{"compound": "tetragonal CO2", "space_group": "P4_2/mnm", "system": "P = 1 GPa", "method": "r2SCAN+D3(BJ)", "remark": "doubtful: two programs disagree under rVV10", "directionally averaged hole effective mass (harmonic mean) [mₑ]": 2.691}
{"compound": "rhombohedral Cu3Ag2Co2", "space_group": "R3m", "method": "PBEsol", "near-Fermi-level density of states (DOS, window half-width ≈ 0.2 eV) [states/eV per atom]": 0.780, "spin polarization P close to the Fermi level [%]": -60.46, "highest spin magnetic moment among all atomic sites [Bohr magnetons]": 1.675}
{"compound": "trigonal ZrTaBSn", "space_group": "P3m1", "method": "PET-MAD-S 1.6 (machine-learned potential)", "remark": "without LO-TO splitting", "highest phonon wavenumber at q = 0 (without LO–TO splitting) [1/cm]": 660}
{"compound": "Na3TaSeTe3", "space_group": "R3m", "method": "revM11", "theoretical min. direct gap [eV]": 5.696}